cubic CdF₂, uniaxial [110] strain of -3% by PBEsol → strain energy 2.924 meV/atom, axial stress under uniaxial loading (tensile positive) -2.232 GPa
tetragonal ordered InP₀.₅As₀.₅ (P4̄m2, No. 115), -1% equibiaxial strain in (001) by LDA → strain energy 1.439 meV/atom, average of the two in-plane principal stresses (tension taken as positive) -0.894 GPa
trigonal ordered Mg₀.₂₅Zn₀.₇₅O (P3m1, No. 156), +1.2% equibiaxial strain in (0001) by PET-OMAD-S+D3(BJ) (machine-learned potential) → strain energy 2.060 meV/atom, average of the two in-plane principal stresses (tension taken as positive) 2.317 GPa
Cd4Hg2SeS5 (P3m1), +4.5% biaxial strain in the (11-20) plane, other dimensions held by HSEsol (remark: doubtful: it includes the strain energy of another functional's geometry) → strain energy 46.73 meV/atom
orthorhombic V₂NbMoO₈ (Cmmm, No. 65), +2% equibiaxial strain in (100) by PET-OMat-S (machine-learned potential) (remark: doubtful: it relaxed to a cell whose proportions differ from the given one's by over 8%) → strain energy 3.647 meV/atom, average of the two in-plane principal stresses (tension taken as positive) 8.600 GPa
Ni3Ag3Sn2 (Pmm2), +0.8% uniaxial strain along [001] by MACE-MPA-0 (machine-learned potential) → strain energy 0.117 meV/atom, axial stress under uniaxial loading (tensile positive) 0.286 GPa
monoclinic Sr₂RuNbO₆ (C2/m, No. 12), uniaxial [010] strain of +2% by SevenNet-0 (machine-learned potential) → strain energy 2.227 meV/atom, axial stress under uniaxial loading (tensile positive) 2.775 GPa
MgO2 (Pa-3), +1% biaxial strain in the (110) plane, other dimensions held by PBE → strain energy 1.850 meV/atom, average of the two in-plane principal stresses (tension taken as positive) 2.946 GPa